crystal	system	functional	remark	Bader charge of the hydrogen atom [e]
H_O in low-density a-InGaZnO4 (5.24 g/cm³)	q = 0, H–In = 1.75 Å, nearest O at 2.97 Å from H	r²SCAN	a learned potential made the glass	-0.35